* monoclinic Mo1 Nb1 S6 W1 (space group No. 8), freestanding sheet, 1-layer: rev-vdW-DF2 E_vac − EF 5.92 eV
* rock-salt NbC (space group No. 225), (001)-oriented surface, thickness t = 9.0 Å: PBE E_vac − EF 3.60 eV; vs experiment: NbC (Fm-3m): work function 4.02 eV (298 K)